{"compound": "BiSc2SbSe6", "space_group": "#8", "method": "HSE06+D3", "unit-cell edge length a [Å]": 19.35, "lattice constant b [Å]": 3.955, "length of lattice vector c [Å]": 6.854, "crystal density [g/cm3]": 5.703, "average distance from each atom to its closest neighbor [Å]": 2.706, "β angle of the conventional unit cell [deg]": 96.83}
{"compound": "Sc2SbSe", "space_group": "#59", "method": "DFT-PBEsol", "E_f [eV atom⁻¹]": -1.32}
{"compound": "9R-ZnS", "expt.": "ZnS (sphalerite, F-43m): bulk modulus 76.9 GPa", "method": "DFT-PBEsol", "bulk modulus K [GPa]": 79}
{"compound": "V4CrMn", "space_group": "P4/mmm", "system": "+1.2% biaxial strain in the (100) plane", "method": "DFT-r2SCAN", "cell volume per atom [Å³/atom]": 12.5}